Sr₂PdLiAs₂ (P6̄m2, hexagonal) by PET-MAD-S 1.6 (machine-learned potential) → modulus of rigidity (Hill average) 28.15 GPa, Young's modulus (Voigt–Reuss–Hill average) 72.07 GPa, C11 102.0 GPa, C12 49.83 GPa, C13 31.62 GPa, C33 74.18 GPa
As₂SeTe₂ (R3̄m, rhombohedral), in the unit cell of Sc₂SeTe₂ by rVV10 → modulus of rigidity (Hill average) 20.60 GPa, Young's modulus (Voigt–Reuss–Hill average) 51.60 GPa, C11 92.43 GPa, C12 21.61 GPa, C13 20.02 GPa
B₄N₂PBi (Cm, monoclinic) by PET-OMat-S (machine-learned potential) → modulus of rigidity (Hill average) 33.18 GPa, Young's modulus (Voigt–Reuss–Hill average) 84.26 GPa, Hill-averaged Poisson ratio 0.270, polycrystalline longitudinal sound velocity 4.722 km/s, speed of sound (shear waves, polycrystal) 2.651 km/s, θD^el 367.2 K
Pd12NiSn3 (P4/mmm) by MACE-MPA-0 (machine-learned potential) → modulus of rigidity (Hill average) 52.73 GPa, Young's modulus (Voigt–Reuss–Hill average) 141.2 GPa, C11 196.4 GPa, C12 117.3 GPa, C13 125.4 GPa, C33 185.9 GPa
BaRu2SiP (I4mm) by PET-OMat-S (machine-learned potential) → modulus of rigidity (Hill average) 48.52 GPa, Young's modulus (Voigt–Reuss–Hill average) 119.6 GPa, C11 186.7 GPa, C12 78.29 GPa, C13 39.01 GPa, C33 74.46 GPa
CsIF₆ (cesium hexafluoroiodate(V)) (R3̄m, rhombohedral) by GGA-PBEsol → modulus of rigidity (Hill average) 3.11 GPa, Young's modulus (Voigt–Reuss–Hill average) 8.46 GPa, C11 16.02 GPa, C12 7.33 GPa, C13 6.50 GPa, C33 17.77 GPa
ordered Ba₂.₅Sr₀.₅LaCd₄ (I4/mmm, tetragonal) by PET-MAD-S 1.6 (machine-learned potential) → modulus of rigidity (Hill average) 14.47 GPa, Young's modulus (Voigt–Reuss–Hill average) 37.30 GPa, C11 51.00 GPa, C12 13.20 GPa, C13 23.26 GPa, C33 43.00 GPa
Pt₃AuSb₈ (R3̄, rhombohedral) by PET-MAD-S 1.6 (machine-learned potential) → modulus of rigidity (Hill average) 44.68 GPa, Young's modulus (Voigt–Reuss–Hill average) 114.9 GPa, C11 146.0 GPa, C12 58.86 GPa, C13 62.39 GPa, C33 147.4 GPa
NaScS2 (P63/mmc) by SevenNet-l3i5 (machine-learned potential) → modulus of rigidity (Hill average) 26.01 GPa, Young's modulus (Voigt–Reuss–Hill average) 66.92 GPa, C11 106.4 GPa, C12 33.29 GPa, C13 25.48 GPa, C33 91.21 GPa
CsAuHgSe₂ (Cmme, orthorhombic), in the unit cell of CsAuHgS₂ by r²SCAN → modulus of rigidity (Hill average) 9.14 GPa, Young's modulus (Voigt–Reuss–Hill average) 24.92 GPa, Hill-averaged Poisson ratio 0.363, polycrystalline longitudinal sound velocity 2.344 km/s, speed of sound (shear waves, polycrystal) 1.087 km/s
IrNi5CuAg (Immm) by MACE-MPA-0 (machine-learned potential) → modulus of rigidity (Hill average) 81.67 GPa, Young's modulus (Voigt–Reuss–Hill average) 214.4 GPa, Hill-averaged Poisson ratio 0.313, polycrystalline longitudinal sound velocity 5.219 km/s, speed of sound (shear waves, polycrystal) 2.724 km/s, θD^el 392.1 K
ScAgHfSe₄ (Imma, orthorhombic) by PET-OMat-S (machine-learned potential) → modulus of rigidity (Hill average) 19.43 GPa, Young's modulus (Voigt–Reuss–Hill average) 52.62 GPa, Hill-averaged Poisson ratio 0.354, polycrystalline longitudinal sound velocity 3.779 km/s, speed of sound (shear waves, polycrystal) 1.795 km/s, θD^el 204.4 K